DFT results

a single Au adatom on Cu(111) under 1.5% of biaxial tension by PBEsol (remark: not checked against measurements) => adatom migration barrier for hopping in the most favorable direction 0.070 eV
a single Ir adatom on Ru(0001) under 1.5% of biaxial tension by PBEsol (remark: not checked against measurements) => adatom migration barrier for hopping in the most favorable direction 0.640 eV